DFT results

| Compound | System | Method | Remark | Result |
|---|---|---|---|---|
| (CH3)3CNH2* → CH3C(CH2)(CH3)NH2* + H* on Ir(111) already carrying 2.9 × 10¹⁴ PF3/cm² | in-plane cell area 1.03 nm² | optB88-vdW//rev-vdW-DF2 | the same calculation in rev-vdW-DF2 missed its lab check on clean surfaces' barriers | activation barrier relative to the adsorbed reactant 0.97 eV; E_TS(covered) − E_TS(clean), both relative to the gas phase -0.01 eV |
| the reaction SiCl3OC(CH3)(CHC(CH3)(O))* → SiCl2OC(CH3)(CHC(CH3)(O))* + Cl* on Co/Si-terminated CoSi2(110) | - | r²SCAN+rVV10//rev-vdW-DF2 | the same calculation in rev-vdW-DF2 missed its lab check; a lower, chelated state may have been missed; DFT didn't follow the whole path | activation barrier relative to the adsorbed reactant 0.51 eV |
| reaction RhCp(CO)2* → RhCp(CO)* + CO* on Rh(211) precovered with 7.9 NH per nm² | in-plane cell area 1.78 nm² | r²SCAN+rVV10//rev-vdW-DF2 | the same calculation in rev-vdW-DF2 missed its lab check on clean surfaces' barriers; an adsorbate's ring lies on the surface, and has nearly left its metal; the barrier may be too high, as the path starts above the reactants' lowest state; the slab's lower magnetic state isn't used | activation barrier relative to the adsorbed reactant 1.07 eV |
| Ru(C2H5)Cp(CO)2* → Ru(C2H4)Cp(CO)2* + H* on Ru(0001) with 7.5 co-adsorbed NH per nm² | in-plane cell area 1.59 nm² | rev-vdW-DF2 | this method missed its lab check on clean surfaces' barriers; the layer has a lower arrangement that the search missed | activation barrier relative to the adsorbed reactant 1.13 eV |